Computed values

PaBi2Ba3O9 (space group P-3m1); r2SCAN; volume: 18 Å³/atom
PuPbNa2S4 (space group P2/m); r2SCAN; volume: 24 Å³/atom
AuAgZrMg (space group F-43m); r2SCAN; volume: 19 Å³/atom
VNaS2F2 (space group P2_1/m); r2SCAN; volume: 17 Å³/atom
Pu3MnTl4O12 (space group Im-3m); r²SCAN+U; volume: 15 Å³/atom
V2ScCsO7 (space group C2); r2SCAN; volume: 19 Å³/atom
Sr17Ca12 (space group I-43m); r2SCAN; volume: 52 Å³/atom
Sn2Ti5P2 (space group Cmce); r2SCAN; volume: 17 Å³/atom
Fe(IO3)3 (iron(III) iodate) (space group P6_3); r2SCAN; volume: 15 Å³/atom
Ni5YbSi3 (space group Pnma); r2SCAN; volume: 13 Å³/atom
SnNi9Sc2 (space group P4/mmm); r2SCAN; volume: 12 Å³/atom
RuInCu2O6 (space group C2/c); r²SCAN+U; volume: 12 Å³/atom
MgPd2Au8 (space group Immm); r2SCAN; volume: 18 Å³/atom
Sr12Bi4PN3 (space group Im-3m); r²SCAN+rVV10; volume: 30 Å³/atom
AgTlCsBr3 (space group P2_1/m); r²SCAN+rVV10; volume: 37 Å³/atom
Ni5Ta (space group Cmmm); r2SCAN; volume: 11 Å³/atom
IrAlCl6 (space group C2); r²SCAN+rVV10; volume: 22 Å³/atom
Al2Au2Zr (space group P4/nmm); r2SCAN; volume: 18 Å³/atom
SnInAu2 (space group Pm); r2SCAN; volume: 22 Å³/atom
Ir2RhCo (space group C2/m); r2SCAN; volume: 13 Å³/atom
Cr4TiTe8 (space group P-3m1); r²SCAN+rVV10; volume: 25 Å³/atom
Al3InIr2Ca2 (space group Cm); r2SCAN; volume: 21 Å³/atom
MnK3Cl7 (space group P4/mbm); r²SCAN+U+rVV10; volume: 26 Å³/atom
KBr2F11 (space group I4/mcm); r2SCAN; volume: 18 Å³/atom
AlNi2Hf2 (space group Cmmm); r2SCAN; volume: 16 Å³/atom
RhMoZr2 (space group Fm-3m); r2SCAN; volume: 18 Å³/atom
CdAlRhS4 (space group P4122); r2SCAN; volume: 19 Å³/atom
Zn2Pd2Hf (space group C2/c); r2SCAN; volume: 16 Å³/atom
ZnNi4Hf (space group F-43m); r2SCAN; volume: 12 Å³/atom
SnNpLi2Br8 (space group P-1); r²SCAN+U; volume: 33 Å³/atom
BaSrZnSe3 (space group Pnma); r²SCAN+rVV10; volume: 28 Å³/atom
MgCoP2O7 (magnesium cobalt pyrophosphate) (space group P-1); r²SCAN+U; volume: 11 Å³/atom